Calculated properties

Pt<sub>3</sub>CoSi<sub>4</sub> (P2<sub>1</sub>/m) by PBE -> density of states within about 0.4 eV of the Fermi level 0.250 states/eV per atom